DFT results

RPBE on r2SCAN+rVV10 geometries predicts that a shorted MIM capacitor with Ru(0001) electrodes and a tetragonal (P42/nmc) HfO2(100) dielectric (8 cation planes thick, clamped to the polar phase's lattice, pseudocubic indices, fourfold axis in the plane along the polar phase's long axis, hcp Ru strained to fit the film, abrupt single-domain model) (remark: not checked against measurements; the electrode is strained by up to 6.4%; the film's middle turned polar) has an E − E_polar for the same capacitor stack of 60 meV per formula unit.

PBEsol with a finer k-mesh on r2SCAN+rVV10 geometries predicts that a shorted capacitor of monoclinic (P21/c) Hf0.5Zr0.5O2 (001) between Ni(001) electrodes (8 cation planes thick, ordered alloy, clamped to the polar phase's lattice, twofold axis a along the polar phase's long axis, fcc Ni strained to fit the film, abrupt single-domain model) (remark: not checked against measurements) has an E − E_polar for the same capacitor stack of -65 meV per formula unit.

PBEsol with a finer k-mesh on r2SCAN+rVV10 geometries gives a shorted MIM capacitor with Rh(110) electrodes and a tetragonal (P42/nmc) Hf0.5Zr0.5O2(100) dielectric (8 cation planes thick, ordered alloy, clamped to the polar phase's lattice, pseudocubic indices, fourfold axis in the plane along the polar phase's long axis, fcc Rh strained to fit the film, abrupt single-domain model) (remark: not checked against measurements; the film didn't stay uniform, so its phase and any polarization are only the starting ones) an E − E_polar for the same capacitor stack of 60 meV per formula unit.

PBEsol on r2SCAN+rVV10 geometries gives a shorted capacitor of monoclinic (P21/c) HfO2 (001) between O-ended RuO2(100) electrodes (8 cation planes thick, clamped to the polar phase's lattice, twofold axis a along the polar phase's long axis, rutile RuO2 strained to fit the film, single domain) (remark: not checked against measurements; an electrode reconstructed; an interface reacted; an energy is sensitive to spin; an electrode reconstructed in the reference capacitor) an E − E_polar for the same capacitor stack of -10 meV per formula unit and an interface and electrostatic-field part of the energy difference from the polar capacitor of 0.42 J/m^2.